With r2SCAN, we obtain for a Zn atom (neighbours O at 1.89, 1.90, 1.98 and 2.25 Å; nearest metal Ga at 2.70 Å; 4.62 Å from the defect) at an O vacancy (charge +1; the missing O was bonded to 1 In, 1 Ga and 1 Zn; nearest metals Ga at 1.5 Å, Zn at 2.0 Å, In at 2.4 Å, Zn at 3.0 Å and In at 3.6 Å) in a-InGaZnO4 at a low density of 5.24 g/cm³ (remark: a learned potential made the glass; this form is never the stable one in HSE06) a l = 0 component of the spin population in the atom's PAW augmentation sphere of 0.005 electrons, a p component of the local spin magnetization in the PAW sphere of 0.005 electrons and an atomic d spin population ρd within the PAW radius of 0.002 electrons.